Computed values

DFT (r2SCAN) gives NiIr (Pmma) a number of electrons in occupied 3d states per Ni atom of 8.7, a nickel 3d band centre (filled states only, Fermi level at zero) of -2.20 eV, a number of electrons in occupied 5d states per Ir atom of 7.9 and an iridium 5d band centre (filled states only, Fermi level at zero) of -3.81 eV.

r2SCAN+U+rVV10 gives Mn$_{5}$(TeO$_{3}$)$_{4}$Cl$_{2}$ (P2$_{1}$/c) a number of electrons in occupied 3d states per Mn atom of 5.2, a manganese 3d band centre (filled states only, valence band top at zero) of -2.56 eV, a number of electrons in occupied 5s states per Te atom of 1.3, a tellurium 5s band centre (filled states only, valence band top at zero) of -9.18 eV, a number of electrons in occupied 5p states per Te atom of 1.9 and a tellurium 5p band centre (filled states only, valence band top at zero) of -5.20 eV.

DFT (r2SCAN) predicts that Zr$_{2}$IrAs (P2$_{1}$/m) has a number of electrons in occupied 4p states per As atom of 3.8 and an arsenic 4p band centre (filled states only, Fermi level at zero) of -4.08 eV.

DFT (r2SCAN) predicts that Ba3Pd4In4 (I-43m) has a number of electrons in occupied 5p states per Ba atom of 5.9, a barium 5p band centre (filled states only, Fermi level at zero) of -14.08 eV, a number of electrons in occupied 4d states per Pd atom of 9.4, a palladium 4d band centre (filled states only, Fermi level at zero) of -2.95 eV, a number of electrons in occupied 5s states per In atom of 1.5 and an indium 5s band centre (filled states only, Fermi level at zero) of -5.46 eV.

r2SCAN+rVV10 gives HgPSe$_{2}$S (P$\bar{1}$) a number of electrons in occupied 5d states per Hg atom of 9.9, a mercury 5d band centre (filled states only, valence band top at zero) of -6.53 eV, a number of electrons in occupied 3p states per P atom of 3.0, a number of electrons in occupied 4p states per Se atom of 4.5, a selenium 4p band centre (filled states only, valence band top at zero) of -2.54 eV and a number of electrons in occupied 3p states per S atom of 4.6.

r2SCAN+rVV10 predicts that CdSbAt (P2$_{1}$/m) has a number of electrons in occupied 6p states per At atom of 5.5 and an astatine 6p band centre (filled states only, valence band top at zero) of -2.37 eV.

DFT (r2SCAN) predicts that LaSc$_{2}$Au$_{4}$Al (R$\bar{3}$m) has a number of electrons in occupied 5d states per La atom of 2.1, a lanthanum 5d band centre (filled states only, Fermi level at zero) of -2.23 eV, a number of electrons in occupied 4f states per La atom of 0.2, a lanthanum 4f band centre (filled states only, Fermi level at zero) of -2.07 eV, a number of electrons in occupied 3d states per Sc atom of 1.9 and a scandium 3d band centre (filled states only, Fermi level at zero) of -2.58 eV.

DFT (r2SCAN) predicts that In$_{7}$Sn$_{3}$Bi$_{2}$ (P2/m) has a number of electrons in occupied 5p states per Sn atom of 2.3, a tin 5p band centre (filled states only, Fermi level at zero) of -3.10 eV, a number of electrons in occupied 6s states per Bi atom of 1.8, a bismuth 6s band centre (filled states only, Fermi level at zero) of -10.86 eV, a number of electrons in occupied 6p states per Bi atom of 3.1 and a bismuth 6p band centre (filled states only, Fermi level at zero) of -2.77 eV.

DFT (r2SCAN) gives ZnGe(PO4)2 (C2/m) a number of electrons in occupied 3p states per P atom of 1.1, a phosphorus 3p band centre (filled states only, valence band top at zero) of -5.74 eV, a number of electrons in occupied 2p states per O atom of 5.1 and an oxygen 2p band centre (filled states only, valence band top at zero) of -3.44 eV.

r2SCAN+rVV10 gives NaAgHg2Cl6 (C2/c) a number of electrons in occupied 4d states per Ag atom of 9.9, a silver 4d band centre (filled states only, valence band top at zero) of -1.71 eV, a number of electrons in occupied 5d states per Hg atom of 10, a mercury 5d band centre (filled states only, valence band top at zero) of -5.98 eV, a number of electrons in occupied 3p states per Cl atom of 5.6 and a chlorine 3p band centre (filled states only, valence band top at zero) of -2.47 eV.

DFT (r2SCAN) predicts that CaCu$_{2}$In$_{5}$ (Immm) has a number of electrons in occupied 3d states per Cu atom of 9.7, a copper 3d band centre (filled states only, Fermi level at zero) of -3.53 eV, a number of electrons in occupied 5s states per In atom of 1.2, an indium 5s band centre (filled states only, Fermi level at zero) of -5.73 eV, a number of electrons in occupied 5p states per In atom of 2.3 and an indium 5p band centre (filled states only, Fermi level at zero) of -3.47 eV.

DFT (r2SCAN) predicts that ZrRh$_{6}$Ge$_{4}$ (P$\bar{6}$m2) has a number of electrons in occupied 4p states per Ge atom of 2.7 and a germanium 4p band centre (filled states only, Fermi level at zero) of -4.30 eV.

DFT (r2SCAN) gives Y$_{11}$Mg$_{9}$Pt$_{4}$ (Cmmm) a number of electrons in occupied 4d states per Y atom of 2.4, an yttrium 4d band centre (filled states only, Fermi level at zero) of -1.60 eV, a number of electrons in occupied 5d states per Pt atom of 9.0 and a platinum 5d band centre (filled states only, Fermi level at zero) of -3.60 eV.

r2SCAN+rVV10 gives Cs$_{3}$Pb$_{2}$SnCl$_{9}$ (P$\bar{3}$m1) a number of electrons in occupied 5p states per Cs atom of 6.0, a cesium 5p band centre (filled states only, valence band top at zero) of -8.87 eV, a number of electrons in occupied 6s states per Pb atom of 1.9, a lead 6s band centre (filled states only, valence band top at zero) of -7.47 eV, a number of electrons in occupied 6p states per Pb atom of 1.3 and a number of electrons in occupied 5s states per Sn atom of 1.9.

r2SCAN+rVV10 gives RbKAs$_{2}$P (Fmmm) a number of electrons in occupied 4p states per As atom of 3.7, an arsenic 4p band centre (filled states only, valence band top at zero) of -2.94 eV, a number of electrons in occupied 3p states per P atom of 3.8 and a phosphorus 3p band centre (filled states only, valence band top at zero) of -3.01 eV.

r2SCAN+rVV10 gives C$_{12}$H$_{9}$BrCl$_{2}$N$_{2}$O$_{4}$ (P$\bar{1}$) a number of electrons in occupied 2p states per N atom of 3.3, a nitrogen 2p band centre (filled states only, valence band top at zero) of -6.17 eV, a number of electrons in occupied 4p states per Br atom of 5.0, a bromine 4p band centre (filled states only, valence band top at zero) of -2.81 eV, a number of electrons in occupied 3p states per Cl atom of 5.0 and a chlorine 3p band centre (filled states only, valence band top at zero) of -3.82 eV.

DFT (r2SCAN) gives half-Heusler MnIrSb a number of electrons in occupied 3d states per Mn atom of 5.5, a manganese 3d band centre (filled states only, Fermi level at zero) of -2.75 eV, a number of electrons in occupied 5d states per Ir atom of 8.3, an iridium 5d band centre (filled states only, Fermi level at zero) of -3.02 eV, a number of electrons in occupied 5s states per Sb atom of 1.6 and an antimony 5s band centre (filled states only, Fermi level at zero) of -10.24 eV.

DFT (r2SCAN) gives La2CuZn2 (C2/m) a number of electrons in occupied 3d states per Zn atom of 9.9 and a zinc 3d band centre (filled states only, Fermi level at zero) of -7.33 eV.

r2SCAN+rVV10 gives Cs$_{2}$Rb$_{3}$NaCl$_{6}$ (C2/m) a number of electrons in occupied 5p states per Cs atom of 6.0, a cesium 5p band centre (filled states only, valence band top at zero) of -5.77 eV, a number of electrons in occupied 4p states per Rb atom of 6.0, a rubidium 4p band centre (filled states only, valence band top at zero) of -8.37 eV, a number of electrons in occupied 3p states per Cl atom of 5.8 and a chlorine 3p band centre (filled states only, valence band top at zero) of -0.40 eV.

r2SCAN+U gives AcRhPuO$_{6}$ (P312) a number of electrons in occupied 6d states per Pu atom of 1.5, a plutonium 6d band centre (filled states only, valence band top at zero) of -4.52 eV, a number of electrons in occupied 5f states per Pu atom of 4.7, a plutonium 5f band centre (filled states only, valence band top at zero) of -2.35 eV, a number of electrons in occupied 2p states per O atom of 4.6 and an oxygen 2p band centre (filled states only, valence band top at zero) of -3.50 eV.

DFT (r2SCAN) predicts that La$_{3}$CrIn$_{3}$Ge$_{2}$ (P$\bar{6}$2m) has a number of electrons in occupied 5s states per In atom of 1.1, an indium 5s band centre (filled states only, Fermi level at zero) of -5.68 eV, a number of electrons in occupied 5p states per In atom of 2.0, an indium 5p band centre (filled states only, Fermi level at zero) of -2.59 eV, a number of electrons in occupied 4s states per Ge atom of 1.3 and a germanium 4s band centre (filled states only, Fermi level at zero) of -8.36 eV.

DFT (r2SCAN) predicts that RaSc$_{2}$F$_{8}$ (C2/m) has a number of electrons in occupied 3d states per Sc atom of 1.0, a scandium 3d band centre (filled states only, valence band top at zero) of -2.60 eV, a number of electrons in occupied 2p states per F atom of 5.7 and a fluorine 2p band centre (filled states only, valence band top at zero) of -1.82 eV.

DFT (r2SCAN) gives SrCa$_{2}$Ag$_{2}$Ge$_{2}$ (R$\bar{3}$m) a number of electrons in occupied 4d states per Ag atom of 9.8, a silver 4d band centre (filled states only, Fermi level at zero) of -5.08 eV, a number of electrons in occupied 4s states per Ge atom of 1.7, a germanium 4s band centre (filled states only, Fermi level at zero) of -8.34 eV, a number of electrons in occupied 4p states per Ge atom of 4.1 and a germanium 4p band centre (filled states only, Fermi level at zero) of -1.85 eV.

DFT (r2SCAN) predicts that Hf4Fe2In3Sn2 (P2/m) has a number of electrons in occupied 5p states per In atom of 2.2, an indium 5p band centre (filled states only, Fermi level at zero) of -3.33 eV, a number of electrons in occupied 5s states per Sn atom of 1.3, a tin 5s band centre (filled states only, Fermi level at zero) of -7.89 eV, a number of electrons in occupied 5p states per Sn atom of 2.8 and a tin 5p band centre (filled states only, Fermi level at zero) of -3.44 eV.

r2SCAN+U predicts that InMoO4 (P21/c) has a number of electrons in occupied 2p states per O atom of 4.9 and an oxygen 2p band centre (filled states only, valence band top at zero) of -3.62 eV.

DFT (r2SCAN) predicts that LaAu$_{4}$Sn$_{6}$ (I$\bar{4}$2m) has a number of electrons in occupied 5d states per La atom of 2.0, a lanthanum 5d band centre (filled states only, Fermi level at zero) of -2.80 eV, a number of electrons in occupied 4f states per La atom of 0.2, a lanthanum 4f band centre (filled states only, Fermi level at zero) of -2.06 eV, a number of electrons in occupied 5d states per Au atom of 9.6 and a gold 5d band centre (filled states only, Fermi level at zero) of -5.21 eV.

DFT (r2SCAN) predicts that TaV5Ga6 (P2/m) has a number of electrons in occupied 4p states per Ga atom of 2.4 and a gallium 4p band centre (filled states only, Fermi level at zero) of -4.08 eV.

DFT (r2SCAN) predicts that V2Co9Pd (P4/mmm) has a number of electrons in occupied 3d states per V atom of 3.9, a vanadium 3d band centre (filled states only, Fermi level at zero) of -2.80 eV, a number of electrons in occupied 3d states per Co atom of 7.8, a cobalt 3d band centre (filled states only, Fermi level at zero) of -2.70 eV, a number of electrons in occupied 4d states per Pd atom of 9.3 and a palladium 4d band centre (filled states only, Fermi level at zero) of -3.96 eV.

r2SCAN+rVV10 predicts that K$_{2}$ZrTe$_{3}$ (P2$_{1}$/c) has a number of electrons in occupied 3p states per K atom of 6.0, a potassium 3p band centre (filled states only, valence band top at zero) of -13.95 eV, a number of electrons in occupied 4d states per Zr atom of 2.8, a number of electrons in occupied 5s states per Te atom of 1.8, a tellurium 5s band centre (filled states only, valence band top at zero) of -10.16 eV and a number of electrons in occupied 5p states per Te atom of 4.8.

r2SCAN+U predicts that K2Co3(P2O7)2·2H2O (P21/c) has a number of electrons in occupied 3p states per K atom of 6.0, a potassium 3p band centre (filled states only, valence band top at zero) of -11.96 eV, a number of electrons in occupied 3d states per Co atom of 7.2, a cobalt 3d band centre (filled states only, valence band top at zero) of -2.26 eV, a number of electrons in occupied 1s states per H atom of 0.4 and a hydrogen 1s band centre (filled states only, valence band top at zero) of -7.66 eV.

r2SCAN+U gives Na$_{3}$Cu(AsO$_{4}$)(CO$_{3}$) (P2$_{1}$/m) a number of electrons in occupied 4p states per As atom of 1.2, an arsenic 4p band centre (filled states only, valence band top at zero) of -4.73 eV, a number of electrons in occupied 2p states per O atom of 5.0 and an oxygen 2p band centre (filled states only, valence band top at zero) of -2.75 eV.

DFT (r2SCAN) gives Zr6BP2 (P-62m) a number of electrons in occupied 4d states per Zr atom of 3.1, a zirconium 4d band centre (filled states only, Fermi level at zero) of -1.90 eV, a number of electrons in occupied 2p states per B atom of 2.6, a boron 2p band centre (filled states only, Fermi level at zero) of -2.28 eV, a number of electrons in occupied 3p states per P atom of 3.8 and a phosphorus 3p band centre (filled states only, Fermi level at zero) of -3.97 eV.